Computed values

Formula, System, Functional, Zero-point energy correction to the reaction energy (separated reactants to separated products) [eV]
"hydroxylated α-Al2O3(0001), with 15.3 bridging OH per nm²", "reaction O-H* + Ge(OMe)4 → O-Ge(OMe)3* + MeOH (first ligand exchange), 1.37 nm² cell", r²SCAN+rVV10, -0.05